{"formula": "Sb2SSeTe", "sg": "R3m", "case": "neutral Se vacancy, 35-atom cell, from the pure elements", "xc": "PBE+D3(BJ)", "defect formation energy [eV]": 1.77}
{"formula": "Co2InSb", "sg": "P21", "case": "(100) surface, 4.9 Å film", "xc": "GGA-PBEsol", "work function [eV]": 4.37}
{"formula": "MgZnO2(11-20)", "sg": "R-3m, No. 166", "case": "4.5 Å slab", "xc": "GGA-PBE", "electron affinity [eV]": 3.57}
{"formula": "InN", "sg": "F-43m", "case": "neutral O interstitial, 32-atom cell, In-rich", "xc": "DFT-LDA", "remark": "doubtful: it includes the strain energy of another functional's geometry", "defect formation energy [eV]": 0.30}
{"formula": "SnGe2O6", "sg": "C2/c", "case": "(001) surface, 7.9 Å film", "xc": "GGA-PBEsol", "electron affinity [eV]": 6.17}
{"formula": "Co4C", "sg": "Pm-3m, No. 221", "xc": "optB88-vdW", "net moment [μB/atom]": 1.05}
{"formula": "InGaN2", "sg": "P3m1, No. 156", "case": "C_N (site 2 of 6), 1/18 substitution", "xc": "MACE-MPA-0+D3(BJ) (machine-learned potential)", "substitution energy [eV]": 2.49}
{"formula": "InGa2P3", "sg": "I-4m2, No. 119", "xc": "revPBE", "calculated widest gap near the Fermi level [eV]": 1.330, "calculated gap between filled and empty levels [eV]": 1.330}
{"formula": "SrPbTi2O6", "sg": "P4mm, No. 99", "xc": "GGA-PBEsol", "lattice constant a [Å]": 5.513, "lattice constant c [Å]": 3.989}
{"formula": "BaMoS3", "sg": "P63/mmc", "case": "(10-10) surface, 17.3 Å film", "xc": "GGA-PBEsol", "net moment [μB/atom]": 0.25}
{"formula": "CoSnO3", "sg": "R-3", "xc": "MACE-MPA-0 (machine-learned potential)", "volume [Å³/atom]": 11.9}
{"formula": "WMo(110)", "sg": "P4/mmm, No. 123", "case": "4.5 Å slab", "xc": "GGA-PBE", "density of states within about 0.2 eV of the Fermi level [states/eV per atom]": 0.969}